Simulation summary

formula	space group	system	method	mean nearest-neighbour distance [Å]	z_max − z_min of the slab's atomic positions [Å]	minimum nearest-neighbour distance [Å]
YRh4Ga2Al (10-10)	#166	5.0 Å film	r2SCAN	2.506	4.480	2.399